Simulation summary

Task: estimate the HSEsol+SOC result for Ga2STe2(100) surface (space group Imm2) (thickness t = 8.2 Å).
Answer: valence band maximum below the vacuum level 6.01 eV

Q: What does DFT (PBEsol) give for Al4Cu2Ti (space group R3m)?
A: The average volume per atom is 14.7 A^3/atom.

Q: What does HISS give for PdZr6Se2(10-10) surface (space group P-62m) (thickness t = 6.4 Å)?
A: The calculated bandgap energy is 0.00 eV.

Task: estimate the r2SCAN meta-GGA result for the (010) surface of Ti4CuSi4 (space group C2/m) (7.2 Å film).
Answer: E_vac − EF 4.23 eV

Q: What does DFT (PBEsol) give for Cu2NiBa(11-20) surface (space group R-3m) (thickness t = 4.2 Å)?
A: The density of states within about 0.2 eV of the Fermi energy is 0.694 states/eV per atom.

Task: estimate the rev-vdW-DF2 result for Zn3Mo(111) surface (space group Pm-3m) (thickness t = 6.6 Å).
Answer: density of states within about 0.2 eV of the Fermi energy 0.900 states/eV per atom

Task: estimate the HSE06 hybrid DFT result for a neutral Sc-on-Zr antisite in Sc2Zr2Ag (space group I4/mmm) (25-atom cell, from the pure elements) (remark: doubtful: it includes the strain energy of another functional's geometry).
Answer: defect formation enthalpy ΔHf -0.01 eV

Q: What does M08-SO give for substitutional vanadium on the niobium site in NbBaO3 (space group P6_3/mmc) (substitution level 1/8) (remark: doubtful: the moment doesn't fit the electron count, so bands are partly filled on this k-mesh)?
A: The calculated largest energy gap near the Fermi level is 1.719 eV, the calculated highest occupied to lowest unoccupied eigenvalue gap is 0.000 eV, the M_tot per cell is 2.5 Bohr magnetons and the maximum site-projected spin moment is 2.472 Bohr magnetons.